Formula & Space group & Functional & Lattice constant a [Å] & Lattice constant c [Å] & Density [g/cm³] & Mean distance to the nearest neighbour [Å] \\
\hline
ordered ZnS$_{0.2}$Se$_{0.6}$Te$_{0.2}$ & R3m & DFT-r2SCAN & 4.034 & 49.40 & 5.178 & 2.437 \\